Calculated properties

compound; space group; case; theory; remark; lowest resonant phonon-scattering frequency, sharp or broad, from the scattering phase shifts [THz]
4H-SiC; -; Mo_C defect, 4H polytype, hexagonal (h) C site, charge +2, Mo relaxed off the site, like an interstitial beside a vacancy; r2SCAN + T-matrix; "not checked against measurements; the defect's scattering is probably a little low; a charged defect's resonance can depend on the cell's size"; 3.3
alpha-Al2O3; R-3c; C on Al's site, neutral, 1 unpaired electron, C relaxed off the site; PBEsol (partly with r2SCAN force constants) + T-matrix; "not checked against measurements; leaves out scattering by the defect's spin or reorientation"; 7.8
ZnInGaO4; R3m; Zr on Ga's site, ordered model, charge +1; HSE06 (partly with r2SCAN force constants) + T-matrix; "not checked against measurements; the defect's scattering is probably a little low; a charged defect's resonance can depend on the cell's size; the real, disordered material conducts heat much less well"; 3.1